1. V6GaRh (space group Pm-3): r²SCAN ρ 7.404 g/cc, mean nearest-neighbor separation 2.429 angstrom, a-axis lattice constant 4.751 angstrom, average of the 12 shortest interatomic distances from the Rh site 2.651 angstrom
2. Zr2TiS6 (space group P-31c): r2SCAN+rVV10 ρ 3.605 g/cc, mean nearest-neighbor separation 2.473 angstrom, a-axis lattice constant 6.223 angstrom, c-axis lattice parameter 11.61 angstrom
3. Pd3In (space group Pm-3m), (110) in-plane biaxial strain of +2.4%: r²SCAN ρ 10.94 g/cc, mean nearest-neighbor separation 2.769 angstrom, shortest Pd–neighbor distance in the first coordination shell 2.769 angstrom, maximum distance from Pd to its first-shell neighbors 2.900 angstrom, out-of-plane strain normal to (110) -2.240 %
4. ordered Mg0.5Zn0.5In (space group R-3m): r²SCAN ρ 6.038 g/cc, mean nearest-neighbor separation 2.905 angstrom, a-axis lattice constant 3.374 angstrom, c-axis lattice parameter 26.72 angstrom, average of the 12 shortest interatomic distances from the Mg site 3.222 angstrom
5. ScTaRuIn (space group P4mm): r²SCAN ρ 9.799 g/cc, mean nearest-neighbor separation 2.801 angstrom, a-axis lattice constant 3.077 angstrom, c-axis lattice parameter 7.906 angstrom, average of the 13 shortest interatomic distances from the Ta site 2.973 angstrom
6. RuBi4Br2 (space group I4/m): HSE06+D3 ρ 8.172 g/cc, mean nearest-neighbor separation 2.848 angstrom, a-axis lattice constant 11.50 angstrom, c-axis lattice parameter 6.745 angstrom, average of the 2 shortest interatomic distances from the Br site 2.979 angstrom
7. Ca2Au5Al2 (space group P4/mmm): r²SCAN ρ 10.18 g/cc, mean nearest-neighbor separation 2.719 angstrom, a-axis lattice constant 4.591 angstrom, c-axis lattice parameter 8.658 angstrom, mean distance between the Au site and its first-shell neighbors 2.879 angstrom
8. BeCd2SeTe2 (space group Imm2): HSE06 ρ 5.566 g/cc, mean nearest-neighbor separation 2.496 angstrom, a-axis lattice constant 4.228 angstrom, lattice constant b 13.02 angstrom, c-axis lattice parameter 6.156 angstrom, average of the 4 shortest interatomic distances from the Cd site 2.775 angstrom
9. Ag2MgC2O6 (space group R-3): r²SCAN ρ 4.934 g/cc, mean nearest-neighbor separation 1.562 angstrom, a-axis lattice constant 4.973 angstrom, c-axis lattice parameter 16.97 angstrom, average of the 6 shortest interatomic distances from the Ag site 2.550 angstrom
10. spinel lithium molybdate: HSE06 ρ 3.850 g/cc, mean nearest-neighbor separation 1.872 angstrom, a-axis lattice constant 8.433 angstrom, average of the 6 shortest interatomic distances from the Li site 2.145 angstrom [observed: a = 8.434 Å (spinel, high-temperature phase, phenakite type under normal conditions); Li2MoO4 (R-3): density = 3.03 g/cm³ (single crystal)]
11. MnCr6Ga6 (space group Immm): r²SCAN ρ 7.189 g/cc, mean nearest-neighbor separation 2.518 angstrom, a-axis lattice constant 4.945 angstrom, lattice constant b 8.557 angstrom, c-axis lattice parameter 8.573 angstrom, average of the 10 shortest interatomic distances from the Cr site 2.522 angstrom
12. Ge6PbSe8 (space group R-3): r2SCAN+rVV10 ρ 5.456 g/cc, mean nearest-neighbor separation 2.543 angstrom, a-axis lattice constant 9.616 angstrom, c-axis lattice parameter 14.54 angstrom, average of the 6 shortest interatomic distances from the Pb site 3.046 angstrom
13. KHCl2 (space group R-3m): HSE06 ρ 1.463 g/cc, mean nearest-neighbor separation 1.960 angstrom, a-axis lattice constant 4.924 angstrom, c-axis lattice parameter 18.01 angstrom, mean distance between the Cl site and its first-shell neighbors 1.549 angstrom
14. NiCuSn8 (space group C222): r²SCAN ρ 7.622 g/cc, mean nearest-neighbor separation 2.718 angstrom, a-axis lattice constant 6.308 angstrom, lattice constant b 11.70 angstrom, c-axis lattice parameter 6.328 angstrom, average of the 8 shortest interatomic distances from the Cu site 2.780 angstrom
15. Zr3Hf2TiGe2P (space group Amm2), Amm2 order with 33% unlike pairs: r²SCAN ρ 8.469 g/cc, mean nearest-neighbor separation 2.696 angstrom, a-axis lattice constant 7.500 angstrom, lattice constant b 12.43 angstrom, c-axis lattice parameter 7.193 angstrom
16. InB3N3Sb (space group Cm): r²SCAN ρ 3.918 g/cc, mean nearest-neighbor separation 1.727 angstrom, a-axis lattice constant 12.88 angstrom, lattice constant b 2.584 angstrom, c-axis lattice parameter 10.05 angstrom, angle β between the conventional lattice vectors a and c 127.9 °